## unsupported (112) nanosheet comprising 8 cationic layers of t-Hf<sub>0.5</sub>Zr<sub>0.5</sub>O<sub>2</sub> (P42/nmc), planes indexed in a 3.6 × 3.6 × 5.2 Å lattice, alternating hafnium and zirconium planes, 2 F replacing oxygen at each of 2 site(s) per 37 Å² per face
LDA on r²SCAN+rVV10 geometries results
remark: not checked against measurements; rough, as the bare film leaves this phase
energy change from the bare film (per O replaced by 2 F, taking up HF and giving off H2O, negative if favorable): -2.420 eV

## isolated slab with 6 metal-atom layers built from bulk ferroelectric Pca21 HfO<sub>2</sub> in the (001) orientation, polar axis along c, 1×2 supercell, 1 O²⁻ transferred from the negative to the positive surface per 52 Å²
HSE06 on r²SCAN+rVV10 geometries results
remark: not checked against measurements; rough, as the bare film leaves this phase
energy change from the bare film (per pair of charges put on the faces, negative if favorable): 3.222 eV

## isolated slab with 12 metal-atom layers built from bulk ferroelectric Pca21 ZrO<sub>2</sub> in the (001) orientation, P<sub>s</sub> along c, 1 × (F⁻ adsorbed on the + face, F replacing O on the − face) per cell of area 27 Å²
LDA on r²SCAN+rVV10 geometries results
remark: not checked against measurements; rough, as the bare film leaves this phase
energy change from the bare film (per pair of charges put on the faces, taking up HF and giving off H2O, negative if favorable): -1.768 eV